Within BEEF-vdW, Na₂ThBr₆ (#162) (remark: doubtful) is found to have a harmonic mean of the directional hole effective masses of 2.599 m_e.
Within rev-vdW-DF2, TlZnInI₂Br₄ (#5) is found to have a harmonic mean of the directional hole effective masses of 0.852 m_e, a shear modulus (VRH average) of 5.78 GPa, an E_VRH of 15.78 GPa, a Voigt-Reuss-Hill Poisson ratio ν_VRH of 0.364 and a vL (polycrystal) of 2.327 km s⁻¹.
Within HISS, PbRuTeO₆ (#149) is found to have a harmonic mean of the directional hole effective masses of 2.186 m_e and a largest on-site spin moment of 1.377 Bohr magnetons.
Within PBEsol, Mg₂CdHgTe₄ (#156) is found to have a harmonic mean of the directional hole effective masses of 0.168 m_e, a shear modulus (VRH average) of 12.29 GPa, an E_VRH of 33.34 GPa, a c11 of 56.74 GPa and a c12 of 32.72 GPa.
Within r2SCAN, Zn₂ZrO₄ (#74) is found to have a harmonic mean of the directional hole effective masses of 1.419 m_e.
Within PBEsol, K₂MgSiS₄ (#121) is found to have a harmonic mean of the directional hole effective masses of 1.325 m_e, a shear modulus (VRH average) of 15.71 GPa, an E_VRH of 39.90 GPa, a c11 of 52.55 GPa and a c12 of 12.24 GPa.
Within rev-vdW-DF2, AuPS₂ (#6) (remark: doubtful) is found to have a harmonic mean of the directional hole effective masses of 0.850 m_e.
Within r2SCAN, Zn₃SSeTe (#44) is found to have a harmonic mean of the directional hole effective masses of 0.293 m_e.
Within r2SCAN+rVV10, CdSb₂PbO₆ (#146) is found to have a harmonic mean of the directional hole effective masses of 3.145 m_e.
Within PBEsol, HfZrGe₂O₈ (#8) is found to have a harmonic mean of the directional hole effective masses of 3.499 m_e, a shear modulus (VRH average) of 60.31 GPa, an E_VRH of 163.1 GPa, a Voigt-Reuss-Hill Poisson ratio ν_VRH of 0.352 and a vL (polycrystal) of 6.562 km s⁻¹.
Within PBEsol, La₂LuAlO₆ (#14) is found to have a harmonic mean of the directional hole effective masses of 1.395 m_e, a shear modulus (VRH average) of 80.73 GPa, an E_VRH of 209.0 GPa, a Voigt-Reuss-Hill Poisson ratio ν_VRH of 0.295 and a vL (polycrystal) of 6.047 km s⁻¹.
Within LDA, KHI2 (R-3m) is found to have a harmonic mean of the directional hole effective masses of 0.987 m_e.